First-principles data

According to rev-vdW-DF2, a 2D sheet of Al2Ge2S5 in P-3m1, No. 164 (1-layer-thick film) has an ionization energy of 5.62 eV.
At the PBE+D3(BJ) level, cubic ZnIn2S4 in Fd-3m shows a mean electron mass of 0.12 m_e.
According to rev-vdW-DF2, a 2D sheet of Cl4FeNi in C2/m, No. 12 (2 monolayers) has a work function of 5.87 eV.
According to r2SCAN meta-GGA, BaMg4Y in P-6m2, No. 187 has a density of states within about 0.4 eV of the Fermi level of 0.826 states/eV per atom.
At the HSE06@PBE level, ordered LiBr0.75Cl0.25 in Pm-3m, No. 221 shows a calculated widest gap near the Fermi level of 6.332 eV and a calculated gap between filled and empty levels of 6.332 eV.
According to r2SCAN meta-GGA, Al2GaO6Ti in R3, No. 146 (remark: doubtful) has a density of states within about 0.4 eV of the Fermi level of 0.272 states/eV per atom and a spin polarisation near the Fermi level of 99.98 %.
According to r2SCAN meta-GGA, the (111) surface of Be3Mn in Pm-3m (9.3 Å film) has a net moment of 0.43 μB/atom.
According to PBE+D3(BJ), the (0001) surface of CdIn3 in P63/mmc (13.5 Å film) has a work function of 3.80 eV.
At the GGA-PBEsol level, Mg2Zn5CdO8 in Pm shows a mean electron mass of 0.17 m_e.
According to GGA-PBEsol, the (001) surface plane of O4TiW in P2_1/c, No. 14 (9.8 Å thick) has an ionization energy of 4.80 eV.
According to HSE06@PBE, a (010) film of BaSnS2 (about 12 Å thick, with Ca for the outermost Ba) has a calculated smallest direct gap of 2.473 eV.
At the SevenNet-l3i5 (machine-learned potential) level, CdO4Rh2 in Fd-3m, No. 227 shows a volume of 12.7 Å³/atom.